Calculated properties

Q: What does LAK give for nickel monosilicide (space group P6$_3$/mmc)?
A: The density of states at the Fermi level is 0.394 states/eV per atom and the mean Fermi velocity is 8.153 10⁵ m/s.

Task: estimate the PBE result for zinc-blende Sn$_{0.5}$Ge$_{0.5}$ (under 1.5 GPa).
Answer: density of states at the Fermi level 0.035 states/eV per atom

Task: estimate the LDA result for S4 Sn1 Ta1 (space group P2/m) (cell parameters taken from TaSnSe$_4$).
Answer: density of states at the Fermi level 0.493 states/eV per atom

Task: estimate the PBE+D3(BJ) result for Au1 N1 P1 Tl1 (space group R3m) (under 3 GPa).
Answer: density of states at the Fermi level 0.578 states/eV per atom and mean Fermi velocity 5.581 10⁵ m/s

Q: What does PBE+D4 give for Ca1 Hg5 (space group F$\bar{4}$3m) (remark: doubtful)?
A: The density of states at the Fermi level is 0.501 states/eV per atom.

Task: estimate the PBE result for Pd5 Sr1 (space group P6/mmm) (cell parameters taken from SrCu$_5$) (remark: doubtful).
Answer: density of states at the Fermi level 0.728 states/eV per atom

Task: estimate the PBE result for ordered MnGa$_{0.5}$Al$_{0.5}$ (space group Pmmm).
Answer: density of states at the Fermi level 0.507 states/eV per atom, mean Fermi velocity 4.278 10⁵ m/s, spin polarisation near the Fermi level -35.08 % and largest spin moment on one atom 2.435 μB

Q: What does LDA give for Au2BrI (space group Amm2)?
A: The density of states at the Fermi level is 0.084 states/eV per atom.

Task: estimate the AM05 result for Pd4SiGe3 (space group R3).
Answer: density of states at the Fermi level 0.341 states/eV per atom

Q: What does r²SCAN give for ordered Hf$_{0.5}$Zr$_{0.5}$N (space group Pmmn) (remark: doubtful)?
A: The density of states at the Fermi level is 0.294 states/eV per atom.

Q: What does PBE+D3(BJ) give for Bi1 Se4 V1 (space group P$\bar{6}$m2)?
A: The density of states at the Fermi level is 0.453 states/eV per atom, the spin polarisation near the Fermi level is 7.44 % and the largest spin moment on one atom is 1.008 μB.

Q: What does r²SCAN give for WC-type vanadium mononitride?
A: The density of states at the Fermi level is 0.103 states/eV per atom.

Q: What does r²SCAN give for anti-NiAs-type niobium mononitride ((11$\bar{2}$0) biaxial strain, ε$_∥$ = -3%, ε$_⊥$ = 0)?
A: The density of states at the Fermi level is 0.168 states/eV per atom and the mean Fermi velocity is 5.362 10⁵ m/s.

Task: estimate the TPSS result for face-centered cubic tungsten.
Answer: density of states at the Fermi level 1.404 states/eV per atom

Q: What does r2SCAN+SOC give for D019 Mg$_{0.25}$Cd$_{0.75}$?
A: The density of states at the Fermi level is 0.254 states/eV per atom.

Q: What does MS2 give for LiGa2 (space group P6/mmm)?
A: The density of states at the Fermi level is 0.336 states/eV per atom.

Task: estimate the AM05 result for GeTe (space group P63/mmc).
Answer: density of states at the Fermi level 0.164 states/eV per atom and mean Fermi velocity 6.133 10⁵ m/s

Q: What does PBE give for Zr3Sc (space group Pm-3m) (+2.25% shear strain between [110] and [001])?
A: The density of states at the Fermi level is 1.611 states/eV per atom, the energy relative to the unstrained cell is 1.667 meV/atom and the shear stress is 1.048 GPa.

Task: estimate the SCAN result for ordered TaTe$_{1.5}$Se$_{0.5}$ (space group P3m1).
Answer: density of states at the Fermi level 0.813 states/eV per atom

Task: estimate the PBE result for ZrNbC2 (space group R-3m) (+1.5% uniaxial strain along [0001], other dimensions held).
Answer: density of states at the Fermi level 0.345 states/eV per atom, mean Fermi velocity 6.575 10⁵ m/s, energy relative to the unstrained cell 3.800 meV/atom and uniaxial stress, positive in tension 7.146 GPa

Q: What does LDA give for rock-salt titanium monocarbide?
A: The density of states at the Fermi level is 0.151 states/eV per atom and the mean Fermi velocity is 5.472 10⁵ m/s.

Task: estimate the WC result for Y6AlC2Pb (space group P4/mmm) (-3% biaxial strain in the (001) plane).
Answer: density of states at the Fermi level 0.304 states/eV per atom, energy relative to the unstrained cell 30.03 meV/atom and mean in-plane stress, positive in tension -7.337 GPa

Q: What does r²SCAN give for Ge1 Pd1 Pt1 Si1 (space group Pm) (cell parameters taken from NiPtGeSi)?
A: The density of states at the Fermi level is 0.215 states/eV per atom.

Q: What does WC give for fcc platinum?
A: The density of states at the Fermi level is 2.078 states/eV per atom and the mean Fermi velocity is 3.909 10⁵ m/s.